First-principles data

At the r2SCAN+rVV10//rev-vdW-DF2 level, the reaction Ir(hfac)(CO)2* → Ir(CO)2* + hfac* on Ir(111) precovered with 11.2 Al per nm² (1.61 nm² cell, hfac: hexafluoroacetylacetonate) (remark: the same calculation in rev-vdW-DF2 missed its lab check on clean surfaces' barriers; the surface itself rearranges; the search may have missed a lower arrangement of the layer; the saddle is mainly another motion than the bond's breaking; further bonds break past the saddle) shows a TS energy vs. gas-phase reactant of -6.30 eV. At the RPBE//rev-vdW-DF2 level, the surface reaction CH3CH2I_ads → CH3CHI_ads + H_ads on Mo(110) with 3.6 × 10¹⁴ cm⁻² of preadsorbed PF3 (periodic surface cell of 1.12 square nanometres) (remark: the path may rise further; any barrier to entering the layer is left out; only an estimate, as no saddle converged; further bonds break past the saddle; the top lies below the separated reactants or products) shows a TS energy vs. gas-phase reactant of 0.40 eV.